Simulation summary

Task: estimate the DFT (PBEsol) result for Cu2Rh2TiW (#44).
Answer: atomic volume 13.7 Å3/atom

Task: estimate the DFT (r2SCAN) result for Ru8Si (I4/mmm) (-2.4% uniaxial strain along [110]).
Answer: atomic volume 13.4 Å3/atom